## Lu2Ni2Al (space group Immm)
HSE06 results
remark: not checked against measurements
areal ballistic conductance for transport normal to the (111) plane: 0.585 ×10¹⁵ S/m²
average Sharvin conductance per unit area over all plane orientations: 0.538 ×10¹⁵ S/m²

## LiRh3 (space group Imm2)
HSE06 results
remark: not checked against measurements
areal ballistic conductance for transport normal to the (111) plane: 1.30 ×10¹⁵ S/m²
average Sharvin conductance per unit area over all plane orientations: 1.13 ×10¹⁵ S/m²